| crystal | symmetry | system | method | result |
|---|---|---|---|---|
| Au4V | I4/mmm | -1.5% biaxial strain in the (001) plane | DFT (LDA) | average DOS within approximately ±0.2 eV of the Fermi level 0.585 states/eV per atom; strain-induced change in total energy 2.913 meV/atom; mean in-plane stress (negative in compression) -1.839 GPa |
| HfTaMo2 | P4/mmm | - | HISS+SOC | average DOS within approximately ±0.2 eV of the Fermi level 0.934 states/eV per atom; Fermi velocity averaged over the Fermi surface 4.995 10⁵ m/s |